Simulation summary

Within RPBE ΔSCF on r2SCAN+rVV10 geometries, a surface Co atom (bonded to 7 Si, and to Zn of the adsorbate; 0.6 Å below the adsorbate-free surface's top heavy atom) beside reacted ZnMe2 (split into CH3Zn (on Co) and CH3 (on Si)) on clean CoSi2(111) surface with Si–Co–Si trilayer termination (adsorbate coverage of 0.91 per nm²) (remark: its lab check passed, but had no case like this; other products may be lower) is found to have a ΔBE(Co 2p3/2) vs. the substrate peak of -0.15 eV.

A surface Co atom (bonded to 9 Co, and to C of the adsorbate; 0.1 Å above the adsorbate-free surface's top heavy atom; one of 2 alike) beside intact adsorbed aniline on pristine cobalt (0001) substrate (adsorbate coverage of 1.19 per nm²) was studied in RPBE ΔSCF on r2SCAN+rVV10 geometries (remark: its lab check passed, but had no case like this; about the mean of a spin-split line), where its ΔBE(Co 2p3/2) vs. the substrate peak equals -0.13 eV.